First-principles data

DD-RSH-CAM with spin-orbit coupling gives Li2CaSe2 in P-3m1 a calculated energy band gap of 4.58 eV.

r2SCAN predicts that Y4BiTe3 in Pm-3m, No. 221 has a calculated energy band gap of 0.00 eV.

r2SCAN+rVV10 predicts that BiSb2As in Cm has a calculated energy band gap of 0.00 eV.

DD-RSH-CAM with spin-orbit coupling gives Mg4Zr13O30 in P-1, No. 2 a calculated energy band gap of 6.74 eV.

HSE06+D3 predicts that Rb2LiSb in P63/mmc, No. 194 has a calculated energy band gap of 1.26 eV.

HSE06 gives NaGa3(SeO4)2F6 in R-3m a calculated energy band gap of 5.52 eV.

HSE06 gives TlAlO3 in Pnma, No. 62 a calculated energy band gap of 2.06 eV.

DD-RSH-CAM with spin-orbit coupling gives Ba7Cd2Zn4Hf4O21 in Cmmm a calculated energy band gap of 2.47 eV.

HSE06 gives CsTaW2N6 in I41/a, No. 88 a calculated energy band gap of 2.97 eV.

DD-r2SCANH with spin-orbit coupling predicts that ordered WTe0.5Se1.5 in P3m1, No. 156 has a calculated energy band gap of 1.18 eV.

DD-r2SCANH with spin-orbit coupling gives AgCuHgZnBr6 in P2221, No. 17 a calculated energy band gap of 2.57 eV.

GW (G0W0 from r2SCAN) predicts that PbSc2O4 in Pnma (start: r²SCAN) has a calculated energy band gap of 4.01 eV.

HSE06 gives ordered BeGe0.5Si0.5N2 in Pmc21, No. 26 a calculated energy band gap of 5.88 eV.

r2SCAN+rVV10 predicts that YCoWO6 in Pna21, No. 33 has a calculated energy band gap of 1.32 eV.

r2SCAN+rVV10 predicts that PtAsSe in P213, No. 198 has a calculated energy band gap of 0.00 eV.

DD-RSH-CAM with spin-orbit coupling gives Hg2SnSe4 in I-4, No. 82 a calculated energy band gap of 1.06 eV.